Calculated properties

Q: What does DFT-PBEsol give for Pd3S (space group Cmcm)?
A: The B0 is 141 GPa.

Task: estimate the r2SCAN+rVV10 result for potassium auride (space group P6_3/mmc).
Answer: crystal density 6.01 g/cm3, energy relative to competing phases 12 meV per atom, cohesive energy per atom 2.63 eV atom⁻¹ and N(EF) 0.39 per eV per atom

Q: What does Boltzmann equation in r2SCAN give for MgW2O6 (space group P4_2/mnm) (temperature: 300)?
A: The r²SCAN-calculated mean κph at room temperature is 9.4 W/m-K, the κ_lat along the lowest-conductivity axis (T = 300 K, BTE, r²SCAN) is 8.45 W/m-K, the κph anisotropy ratio (max/min, 300 K, r2SCAN-BTE) is 1.17, the mean relative phonon linewidth at room temperature (BTE, r2SCAN) is 2.16 % and the coherence fraction κC/(κP + κC) at room temperature from r2SCAN BTE calculations is 4.17 %.

Q: What does DFT-r2SCAN give for GdBiFe2O6 (space group Pm)?
A: The B0 is 115 GPa.